{"compound": "Ba5 O6 Sn1", "system": "sheet", "method": "GGA-PBE", "remark": "doubtful", "ionization energy [eV]": 1.53}
{"compound": "In3GaSe4", "system": "sheet", "method": "GGA-PBE", "remark": "doubtful", "ionization energy [eV]": 5.95}
{"compound": "SnCdS2", "system": "sheet", "method": "r²SCAN", "remark": "doubtful", "ionization energy [eV]": 6.05}
{"compound": "GeSb2STe3", "system": "sheet, -3% uniaxial strain in its plane, at right angles to a shortest lattice vector", "method": "GGA-PBEsol", "remark": "doubtful", "ionization energy [eV]": 4.76}
{"compound": "ordered W₀.₅Mo₀.₅VO₅", "system": "sheet", "method": "HSEsol", "ionization energy [eV]": 7.67}
{"compound": "Ga1 Se1", "system": "sheet", "method": "PBEsol+SOC", "ionization energy [eV]": 5.82}
{"compound": "P", "system": "sheet, +0.8% uniaxial strain along the shortest lattice vector", "method": "r²SCAN", "ionization energy [eV]": 5.05}
{"compound": "ordered AlSe₀.₅S₀.₅", "system": "sheet", "method": "GGA-PBE", "ionization energy [eV]": 6.02}
{"compound": "ordered GaTe₀.₅Se₀.₅", "system": "sheet", "method": "LDA", "remark": "doubtful", "ionization energy [eV]": 5.52}
{"compound": "Ca1 Cd1 Cl4", "system": "sheet, in the CaZnCl₄ lattice", "method": "PBE+D3(BJ)", "ionization energy [eV]": 8.01}
{"compound": "W2MoS4Se2", "system": "sheet, +2% biaxial strain in its plane", "method": "GGA-PBEsol", "remark": "doubtful", "ionization energy [eV]": 5.80}
{"compound": "Hf2 S8 Sn1 Ti1", "system": "sheet, under an in-plane biaxial strain of +3.2%", "method": "WC", "ionization energy [eV]": 6.54}